| compound | symmetry | system | functional | avg. m_h* at the G0W0 level [m_0] |
|---|---|---|---|---|
| calcium pyrotantalate | Imma | start: r²SCAN, carriers: holes | G₀W₀@r2SCAN, with spin-orbit coupling where it matters, averaged at 300 K, over all directions | 2.57 |